Simulation summary

| formula | case | functional | remark | adsorption energy, defined as E(adsorbate/surface) − E(surface) − E(free adsorbate) [eV] |
|---|---|---|---|---|
| PH3 adsorbed on amorphous SiO2 with 2.1 OSiMe3 and 2.1 OH per nm² | coverage 0.69 per nm², intact | rev-vdW-DF2//r2SCAN+rVV10 | not checked against measurements; one small patch, and a learned potential made the glass; the surface is metastable, as it has a lower form | -0.25 |
| Ti(NMe2)4 adsorbed on Si(111), with one CH3 on each top Si atom | coverage 0.87 per nm², intact | HSE06-D3//r2SCAN+rVV10 | not checked against measurements | -0.57 |